Computed values

CoNi2, (0001) film, about 12 Å thick ({111} on the underlying cubic axes) / DFT (r2SCAN) / D(E) averaged from about 0.2 eV below to about 0.2 eV above EF: 0.963 states/eV per atom / spin polarisation in the vicinity of the Fermi level: -70.12 % / max. atomic spin moment ms: 1.927 Bohr magnetons
orthorhombic ordered Hf₀.₅Ti₀.₅Si (Pmn2₁), (100) surface, 3.7 Å thin film / DFT (PBE) / D(E) averaged from about 0.2 eV below to about 0.2 eV above EF: 0.722 states/eV per atom
TiSi, (001) film, about 10 Å thick, with Sn for the outermost Si / AM05 / D(E) averaged from about 0.2 eV below to about 0.2 eV above EF: 0.623 states/eV per atom / spin polarisation in the vicinity of the Fermi level: -5.42 % / max. atomic spin moment ms: 0.639 Bohr magnetons
trigonal MoTaN₂ (P-3m1), (10-10) surface, 5.0 Å thin film / DFT (r2SCAN) (remark: doubtful) / D(E) averaged from about 0.2 eV below to about 0.2 eV above EF: 0.302 states/eV per atom
trigonal BiNbCl (P3m1), 2D form, 1L / rev-vdW-DF2 / D(E) averaged from about 0.2 eV below to about 0.2 eV above EF: 0.563 states/eV per atom
CoIrGeSi, film with its surfaces parallel to the (100) planes, about 14 Å thick, orientation given in the ordered crystal's axes, with titanium in place of the outermost germanium / DFT (r2SCAN) / D(E) averaged from about 0.2 eV below to about 0.2 eV above EF: 0.448 states/eV per atom
tetragonal InNi₂La₂ (P4/mbm), (100) surface, 11.3 Å thin film / DFT (r2SCAN) / D(E) averaged from about 0.2 eV below to about 0.2 eV above EF: 0.770 states/eV per atom
Li2AgSn2, (001) film, about 10 Å thick (on the ordered crystal's own axes) / revPBE (remark: doubtful) / D(E) averaged from about 0.2 eV below to about 0.2 eV above EF: 0.528 states/eV per atom
orthorhombic MoGeSi (Pmn2₁), (100) surface, 5.1 Å thin film / DFT (r2SCAN) / D(E) averaged from about 0.2 eV below to about 0.2 eV above EF: 0.574 states/eV per atom
FeNi, film with its surfaces parallel to the (101) planes, thickness ≈ 10 Å / DFT (PBE) / D(E) averaged from about 0.2 eV below to about 0.2 eV above EF: 0.862 states/eV per atom / spin polarisation in the vicinity of the Fermi level: -54.41 % / max. atomic spin moment ms: 2.719 Bohr magnetons
orthorhombic WTaO₄ (Cmmm) / DFT (PBE) / D(E) averaged from about 0.2 eV below to about 0.2 eV above EF: 0.510 states/eV per atom
orthorhombic tantalum digermanide (Fddd), (001) surface, 4.4 Å thin film / DFT (PBEsol) / D(E) averaged from about 0.2 eV below to about 0.2 eV above EF: 0.568 states/eV per atom